{"compound": "VW3S7Se", "space_group": "P3m1, no. 156", "method": "rev-vdW-DF2", "net moment [μB per atom]": 0.06}
{"compound": "ZrTiSi2", "space_group": "Cmmm", "method": "GGA-PBE", "density [g/cm³]": 4.946, "mean distance to the nearest neighbour [Å]": 2.649, "lattice constant a [Å]": 3.786, "lattice constant b [Å]": 4.537, "lattice constant c [Å]": 7.632, "mean distance from the Zr site to its 12 nearest neighbours [Å]": 2.921}
{"compound": "rock-salt LaN", "space_group": "Fm-3m", "method": "GGA-PBE", "shear modulus (Hill average) [GPa]": 66.89, "Young's modulus (Hill average) [GPa]": 169.6, "elastic constant C11 [GPa]": 202.6, "elastic constant C12 [GPa]": 81.50, "elastic constant C44 [GPa]": 71.49, "Poisson's ratio (Hill average)": 0.268}
{"compound": "InAl7N8", "space_group": "P3m1, no. 156", "method": "LAK", "mean electron mass [electron masses]": 0.62}
{"compound": "Ti3Co3Ge2Si", "space_group": "P-6", "method": "GGA-PBEsol", "volume [Å³ per atom]": 13.0}
{"compound": "MoSi2-type FeAl2", "space_group": "I4/mmm, no. 139", "method": "MACE-MPA-0 (machine-learned potential)", "volume [Å³ per atom]": 12.4}
{"compound": "BaBiO2Br", "space_group": "I4mm, no. 107", "system": "+1% uniaxial strain along [110]", "method": "PET-OMAD-S (machine-learned potential)", "volume [Å³ per atom]": 22.1}
{"compound": "Y2Re4SiGeC2", "space_group": "Amm2, no. 38", "system": "+2.4% biaxial strain in the (001) plane", "method": "GGA-PBE", "lattice constant a [Å]": 7.553, "lattice constant b [Å]": 4.063, "lattice constant c [Å]": 10.68, "density [g/cm³]": 10.61, "mean distance to the nearest neighbour [Å]": 2.227, "shortest distance from Y to its first shell of neighbours [Å]": 2.800}